Relaxed structures from a DFT study of CF2C(O)O adsorbed on Ir(111) precovered with 5.8 O per nm²

They can include metastable forms and reference structures, such as a clean host or a free molecule. Learned potentials proposed many of the starting structures, and made any amorphous part.

A slab (C2F2Ir96O8), relaxed in rev-vdW-DF2 with the first 64 atoms held:
108
Lattice="10.9144 0 0 -5.4572 9.4522 0 0 0 27.5" pbc="T T F"
Ir 1.364 0.788 6
Ir 4.093 0.788 6
Ir 6.822 0.788 6
Ir 9.55 0.788 6
Ir 0 3.151 6
Ir 2.729 3.151 6
Ir 5.457 3.151 6
Ir 8.186 3.151 6
Ir -1.364 5.514 6
Ir 1.364 5.514 6
Ir 4.093 5.514 6
Ir 6.822 5.514 6
Ir -2.729 7.877 6
Ir 0 7.877 6
Ir 2.729 7.877 6
Ir 5.457 7.877 6
Ir 0 0 8.228
Ir 2.729 0 8.228
Ir 5.457 0 8.228
Ir 8.186 0 8.228
Ir -1.364 2.363 8.228
Ir 1.364 2.363 8.228
Ir 4.093 2.363 8.228
Ir 6.822 2.363 8.228
Ir -2.729 4.726 8.228
Ir 0 4.726 8.228
Ir 2.729 4.726 8.228
Ir 5.457 4.726 8.228
Ir -4.093 7.089 8.228
Ir -1.364 7.089 8.228
Ir 1.364 7.089 8.228
Ir 4.093 7.089 8.228
Ir 0 1.575 10.456
Ir 2.729 1.575 10.456
Ir 5.457 1.575 10.456
Ir 8.186 1.575 10.456
Ir -1.364 3.938 10.456
Ir 1.364 3.938 10.456
Ir 4.093 3.938 10.456
Ir 6.822 3.938 10.456
Ir -2.729 6.301 10.456
Ir 0 6.301 10.456
Ir 2.729 6.301 10.456
Ir 5.457 6.301 10.456
Ir -4.093 8.665 10.456
Ir -1.364 8.665 10.456
Ir 1.364 8.665 10.456
Ir 4.093 8.665 10.456
Ir 1.364 0.788 12.684
Ir 4.093 0.788 12.684
Ir 6.822 0.788 12.684
Ir 9.55 0.788 12.684
Ir 0 3.151 12.684
Ir 2.729 3.151 12.684
Ir 5.457 3.151 12.684
Ir 8.186 3.151 12.684
Ir -1.364 5.514 12.684
Ir 1.364 5.514 12.684
Ir 4.093 5.514 12.684
Ir 6.822 5.514 12.684
Ir -2.729 7.877 12.684
Ir 0 7.877 12.684
Ir 2.729 7.877 12.684
Ir 5.457 7.877 12.684
Ir 2.741 0.006 14.924
Ir -1.344 2.373 14.903
Ir 1.368 2.361 14.91
Ir 4.077 2.373 14.925
Ir 6.83 2.357 14.863
Ir 0.016 4.734 14.926
Ir 5.457 4.728 14.86
Ir 8.177 4.726 14.914
Ir -1.363 7.089 14.863
Ir 1.366 7.071 14.924
Ir 4.096 7.09 14.863
Ir 6.819 7.073 14.916
Ir 0.004 9.448 14.928
Ir 2.722 9.444 14.901
Ir -5.45 9.451 14.913
Ir 2.733 4.728 14.95
Ir 2.739 1.563 17.102
Ir 5.488 1.576 17.1
Ir 8.221 1.588 17.055
Ir -1.392 3.902 17.088
Ir 1.366 3.938 17.111
Ir 6.843 3.897 17.123
Ir 5.472 6.292 17.135
Ir -4.153 8.636 17.089
Ir 4.141 8.689 17.105
Ir -0.023 1.551 17.165
Ir 4.104 3.914 17.171
Ir -2.804 6.236 17.216
Ir 0.025 6.265 17.199
Ir 2.727 6.281 17.198
Ir -1.34 8.714 17.19
Ir 1.366 8.749 17.173
O 5.512 3.094 18.449
O -2.789 7.929 18.412
O 2.791 7.954 18.414
O -1.374 5.404 18.451
O 4.152 5.524 18.453
O 0.025 7.897 18.46
O 2.51 1.698 19.199
O 1.368 3.668 19.209
C 0.11 1.62 19.29
C 1.427 2.386 19.287
F 0.199 0.408 19.892
F -0.904 2.294 19.89

A slab (C2F2Ir96O8), relaxed in rev-vdW-DF2 with the first 64 atoms held:
108
Lattice="10.9144 0 0 -5.4572 9.4522 0 0 0 27.5" pbc="T T F"
Ir 1.364 0.788 6
Ir 4.093 0.788 6
Ir 6.822 0.788 6
Ir 9.55 0.788 6
Ir 0 3.151 6
Ir 2.729 3.151 6
Ir 5.457 3.151 6
Ir 8.186 3.151 6
Ir -1.364 5.514 6
Ir 1.364 5.514 6
Ir 4.093 5.514 6
Ir 6.822 5.514 6
Ir -2.729 7.877 6
Ir 0 7.877 6
Ir 2.729 7.877 6
Ir 5.457 7.877 6
Ir 0 0 8.228
Ir 2.729 0 8.228
Ir 5.457 0 8.228
Ir 8.186 0 8.228
Ir -1.364 2.363 8.228
Ir 1.364 2.363 8.228
Ir 4.093 2.363 8.228
Ir 6.822 2.363 8.228
Ir -2.729 4.726 8.228
Ir 0 4.726 8.228
Ir 2.729 4.726 8.228
Ir 5.457 4.726 8.228
Ir -4.093 7.089 8.228
Ir -1.364 7.089 8.228
Ir 1.364 7.089 8.228
Ir 4.093 7.089 8.228
Ir 0 1.575 10.456
Ir 2.729 1.575 10.456
Ir 5.457 1.575 10.456
Ir 8.186 1.575 10.456
Ir -1.364 3.938 10.456
Ir 1.364 3.938 10.456
Ir 4.093 3.938 10.456
Ir 6.822 3.938 10.456
Ir -2.729 6.301 10.456
Ir 0 6.301 10.456
Ir 2.729 6.301 10.456
Ir 5.457 6.301 10.456
Ir -4.093 8.665 10.456
Ir -1.364 8.665 10.456
Ir 1.364 8.665 10.456
Ir 4.093 8.665 10.456
Ir 1.364 0.788 12.684
Ir 4.093 0.788 12.684
Ir 6.822 0.788 12.684
Ir 9.55 0.788 12.684
Ir 0 3.151 12.684
Ir 2.729 3.151 12.684
Ir 5.457 3.151 12.684
Ir 8.186 3.151 12.684
Ir -1.364 5.514 12.684
Ir 1.364 5.514 12.684
Ir 4.093 5.514 12.684
Ir 6.822 5.514 12.684
Ir -2.729 7.877 12.684
Ir 0 7.877 12.684
Ir 2.729 7.877 12.684
Ir 5.457 7.877 12.684
Ir 2.725 0.01 14.892
Ir 8.194 0.003 14.869
Ir 1.361 2.355 14.911
Ir 4.095 2.359 14.945
Ir 6.83 2.36 14.864
Ir 9.551 2.358 14.922
Ir 0.012 4.713 14.893
Ir 2.731 4.721 14.945
Ir 5.459 4.726 14.859
Ir 8.179 4.726 14.919
Ir -1.358 7.09 14.865
Ir 1.369 7.087 14.935
Ir 4.095 7.095 14.867
Ir 6.822 7.074 14.914
Ir 0.006 9.449 14.935
Ir 5.46 9.443 14.92
Ir 2.729 1.556 17.102
Ir 8.22 1.593 17.131
Ir -1.396 3.892 17.098
Ir 1.357 3.929 17.102
Ir 6.834 3.932 17.129
Ir 0.004 6.277 17.126
Ir 5.47 6.298 17.137
Ir -4.135 8.635 17.099
Ir -1.374 8.66 17.125
Ir 4.136 8.665 17.129
Ir -0.035 1.54 17.168
Ir 5.43 1.526 17.187
Ir 4.087 3.918 17.155
Ir -2.794 6.25 17.213
Ir 2.684 6.276 17.19
Ir 1.3 8.613 17.195
O 6.887 0.799 18.424
O 5.491 3.149 18.428
O -1.311 5.456 18.428
O 4.118 5.526 18.429
O -2.74 7.935 18.43
O 2.779 7.91 18.424
O 2.51 1.694 19.202
O 1.371 3.666 19.204
C 0.11 1.621 19.295
C 1.429 2.385 19.287
F 0.199 0.41 19.899
F -0.896 2.301 19.899

A slab (C2F2Ir96O8), relaxed in rev-vdW-DF2 with the first 64 atoms held:
108
Lattice="10.9144 0 0 -5.4572 9.4522 0 0 0 27.5" pbc="T T F"
Ir 1.364 0.788 6
Ir 4.093 0.788 6
Ir 6.822 0.788 6
Ir 9.55 0.788 6
Ir 0 3.151 6
Ir 2.729 3.151 6
Ir 5.457 3.151 6
Ir 8.186 3.151 6
Ir -1.364 5.514 6
Ir 1.364 5.514 6
Ir 4.093 5.514 6
Ir 6.822 5.514 6
Ir -2.729 7.877 6
Ir 0 7.877 6
Ir 2.729 7.877 6
Ir 5.457 7.877 6
Ir 0 0 8.228
Ir 2.729 0 8.228
Ir 5.457 0 8.228
Ir 8.186 0 8.228
Ir -1.364 2.363 8.228
Ir 1.364 2.363 8.228
Ir 4.093 2.363 8.228
Ir 6.822 2.363 8.228
Ir -2.729 4.726 8.228
Ir 0 4.726 8.228
Ir 2.729 4.726 8.228
Ir 5.457 4.726 8.228
Ir -4.093 7.089 8.228
Ir -1.364 7.089 8.228
Ir 1.364 7.089 8.228
Ir 4.093 7.089 8.228
Ir 0 1.575 10.456
Ir 2.729 1.575 10.456
Ir 5.457 1.575 10.456
Ir 8.186 1.575 10.456
Ir -1.364 3.938 10.456
Ir 1.364 3.938 10.456
Ir 4.093 3.938 10.456
Ir 6.822 3.938 10.456
Ir -2.729 6.301 10.456
Ir 0 6.301 10.456
Ir 2.729 6.301 10.456
Ir 5.457 6.301 10.456
Ir -4.093 8.665 10.456
Ir -1.364 8.665 10.456
Ir 1.364 8.665 10.456
Ir 4.093 8.665 10.456
Ir 1.364 0.788 12.684
Ir 4.093 0.788 12.684
Ir 6.822 0.788 12.684
Ir 9.55 0.788 12.684
Ir 0 3.151 12.684
Ir 2.729 3.151 12.684
Ir 5.457 3.151 12.684
Ir 8.186 3.151 12.684
Ir -1.364 5.514 12.684
Ir 1.364 5.514 12.684
Ir 4.093 5.514 12.684
Ir 6.822 5.514 12.684
Ir -2.729 7.877 12.684
Ir 0 7.877 12.684
Ir 2.729 7.877 12.684
Ir 5.457 7.877 12.684
Ir -1.347 2.357 14.902
Ir 1.367 2.357 14.946
Ir 4.078 2.369 14.925
Ir 6.833 2.362 14.932
Ir -2.72 4.726 14.862
Ir 0.009 4.721 14.94
Ir 2.734 4.73 14.913
Ir 5.459 4.711 14.915
Ir -4.095 7.109 14.894
Ir -1.367 7.091 14.918
Ir 1.377 7.078 14.883
Ir 4.094 7.082 14.918
Ir -2.713 9.444 14.884
Ir 2.714 9.449 14.924
Ir 5.451 9.447 14.865
Ir 0.01 9.451 14.861
Ir 2.733 1.577 17.148
Ir 5.48 1.579 17.114
Ir 4.113 3.922 17.094
Ir -1.328 3.975 17.138
Ir 1.333 3.953 17.115
Ir -2.747 6.324 17.115
Ir -0.019 6.268 17.106
Ir 5.461 6.361 17.098
Ir -4.09 8.646 17.127
Ir 1.372 8.627 17.119
Ir 4.077 8.602 17.111
Ir 8.112 1.519 17.19
Ir 0.008 1.575 17.189
Ir 6.799 3.91 17.187
Ir 2.768 6.301 17.185
Ir -1.38 8.608 17.199
O 9.518 0.7 18.425
O 4.157 0.829 18.429
O 8.26 3.18 18.426
O 6.793 5.559 18.424
O 0.046 7.821 18.438
O 1.375 0.727 18.451
O 1.629 4.026 19.219
O 3.904 3.972 19.189
C 2.781 4.591 19.287
C 2.827 6.114 19.313
F 3.972 6.595 19.867
F 1.796 6.658 19.99

A slab (C2F2Ir96O8), relaxed in rev-vdW-DF2 with the first 64 atoms held:
108
Lattice="10.9144 0 0 -5.4572 9.4522 0 0 0 27.5" pbc="T T F"
Ir 1.364 0.788 6
Ir 4.093 0.788 6
Ir 6.822 0.788 6
Ir 9.55 0.788 6
Ir 0 3.151 6
Ir 2.729 3.151 6
Ir 5.457 3.151 6
Ir 8.186 3.151 6
Ir -1.364 5.514 6
Ir 1.364 5.514 6
Ir 4.093 5.514 6
Ir 6.822 5.514 6
Ir -2.729 7.877 6
Ir 0 7.877 6
Ir 2.729 7.877 6
Ir 5.457 7.877 6
Ir 0 0 8.228
Ir 2.729 0 8.228
Ir 5.457 0 8.228
Ir 8.186 0 8.228
Ir -1.364 2.363 8.228
Ir 1.364 2.363 8.228
Ir 4.093 2.363 8.228
Ir 6.822 2.363 8.228
Ir -2.729 4.726 8.228
Ir 0 4.726 8.228
Ir 2.729 4.726 8.228
Ir 5.457 4.726 8.228
Ir -4.093 7.089 8.228
Ir -1.364 7.089 8.228
Ir 1.364 7.089 8.228
Ir 4.093 7.089 8.228
Ir 0 1.575 10.456
Ir 2.729 1.575 10.456
Ir 5.457 1.575 10.456
Ir 8.186 1.575 10.456
Ir -1.364 3.938 10.456
Ir 1.364 3.938 10.456
Ir 4.093 3.938 10.456
Ir 6.822 3.938 10.456
Ir -2.729 6.301 10.456
Ir 0 6.301 10.456
Ir 2.729 6.301 10.456
Ir 5.457 6.301 10.456
Ir -4.093 8.665 10.456
Ir -1.364 8.665 10.456
Ir 1.364 8.665 10.456
Ir 4.093 8.665 10.456
Ir 1.364 0.788 12.684
Ir 4.093 0.788 12.684
Ir 6.822 0.788 12.684
Ir 9.55 0.788 12.684
Ir 0 3.151 12.684
Ir 2.729 3.151 12.684
Ir 5.457 3.151 12.684
Ir 8.186 3.151 12.684
Ir -1.364 5.514 12.684
Ir 1.364 5.514 12.684
Ir 4.093 5.514 12.684
Ir 6.822 5.514 12.684
Ir -2.729 7.877 12.684
Ir 0 7.877 12.684
Ir 2.729 7.877 12.684
Ir 5.457 7.877 12.684
Ir 5.475 0.013 14.907
Ir 10.9 0.009 14.929
Ir -1.349 2.369 14.929
Ir 1.375 2.366 14.864
Ir 4.091 2.361 14.92
Ir 6.816 2.367 14.903
Ir 0.005 4.745 14.895
Ir 2.729 4.723 14.936
Ir 5.462 4.727 14.925
Ir 8.191 4.706 14.912
Ir -4.078 7.091 14.907
Ir -1.367 7.094 14.86
Ir 1.35 7.078 14.896
Ir 4.092 7.079 14.86
Ir -2.719 9.442 14.91
Ir 2.728 9.433 14.924
Ir 2.759 1.563 17.089
Ir 8.185 1.573 17.07
Ir 6.823 3.932 17.09
Ir 1.408 3.977 17.137
Ir 4.064 3.955 17.102
Ir 2.715 6.244 17.134
Ir -2.736 6.287 17.108
Ir 5.482 6.293 17.081
Ir -1.35 8.679 17.104
Ir -0.014 1.567 17.189
Ir 5.471 1.564 17.174
Ir -1.397 3.9 17.186
Ir 0.007 6.292 17.209
Ir -3.987 8.604 17.175
Ir 1.37 8.706 17.182
Ir 4.092 8.684 17.19
O 1.447 0.791 18.426
O 0.074 3.188 18.437
O 2.73 7.79 18.431
O 5.494 7.805 18.428
O -1.46 5.51 18.451
O -0.048 7.945 18.456
O 4.315 3.84 19.214
O 6.592 3.874 19.194
C 5.487 1.739 19.287
C 5.461 3.264 19.278
F 4.416 1.189 19.907
F 6.603 1.238 19.88
